Computed values

* La$_{2}$Rh$_{3}$Hg in R$\bar{3}$m: optB88-vdW calculated energy gap 0.00 eV
* monoclinic tantalum ditelluride in C2/m, Sn atom occupying a Te lattice site (site 1 of 3), 2.78% Sn: rVV10 electronic DOS in a window of about ±0.4 eV centered on the Fermi energy 0.457 states/eV per atom
* Ta$_{3}$Ni$_{2}$ in I4/mmm: SevenNet-0 (machine-learned potential) lowest optical phonon frequency at Γ (imaginary shown as negative) 74.62 cm^-1
* Ti2NiAs in P-1, P substituting for As, 1 in 8: HSE03 electronic DOS in a window of about ±0.4 eV centered on the Fermi energy 0.591 states/eV per atom
* barium metatantalate in C2/m: HSE06 calculated minimum direct band gap 5.752 eV; vs experimental value: BaTa2O6 (tetragonal, P4/mbm): band gap 3.8 eV
* LaAu$_{6}$Si$_{2}$ in P4/mmm, In atom occupying a Si lattice site, 1 in 8: HSE06 electronic DOS in a window of about ±0.4 eV centered on the Fermi energy 0.293 states/eV per atom
* SrZnBiSb in I4/mmm: PET-OMat-S (machine-learned potential) formation energy -0.51 eV atom⁻¹
* tetragonal silver indium sulfide, As atom occupying an Ag lattice site, 1 in 8: r2SCAN relative change in volume per atom 0.887 %